Calculations on Au4Pd2Ca (space group I4/mmm, no. 139) with DFT-r2SCAN yield a bulk modulus B of 124 GPa. With DFT-PBEsol, we obtain for V3HfC4 (space group R-3m, no. 166) a bulk modulus B of 301 GPa. With PET-MAD-S 1.6 (machine-learned potential), we obtain for Hf2S (dihafnium sulfide) (space group P-3m1, no. 164) a bulk modulus B of 121 GPa. With SevenNet-0 (machine-learned potential), we obtain for NiCo4 (space group Immm, no. 71) a bulk modulus B of 146 GPa. Calculations on Ca2MgInO (space group P4/mmm) with DFT-PBEsol yield a bulk modulus B of 57 GPa. Calculations on CuAlTe2 (copper aluminium ditelluride) (space group P3m1, no. 156) with DFT-PBEsol yield a bulk modulus B of 55 GPa. With DFT-r2SCAN, we obtain for GaAlTe5 (space group I-4, no. 82) a bulk modulus B of 19 GPa. With SevenNet-0 (machine-learned potential), we obtain for ordered Hf1.5Ti0.5CrSi2 (space group Amm2, no. 38) a bulk modulus B of 164 GPa. With PET-OMAD-S (machine-learned potential), we obtain for IrAl2 (space group P-62m) a bulk modulus B of 174 GPa. With PET-OMat-S (machine-learned potential), we obtain for Na2KP (space group Pmmn, no. 59) a bulk modulus B of 16 GPa. Calculations on TiNbMo5 (space group Fmm2) with DFT-PBEsol yield a bulk modulus B of 231 GPa. With PET-MAD-S 1.6 (machine-learned potential), we obtain for ZrMgK2Se2S2 (space group P2/m, no. 10) a bulk modulus B of 47 GPa.